Simulation summary

In6MgLa [P4/mmm] was studied in DFT (r2SCAN), where its interband contribution to ε2 at 3 eV equals 8.7 and its interband contribution to ε2 at 5 eV equals 3.8.
Ga4AuIrSc2 [Amm2] was studied in DFT (r2SCAN), where its interband contribution to ε2 at 3 eV equals 14 and its interband contribution to ε2 at 5 eV equals 8.7.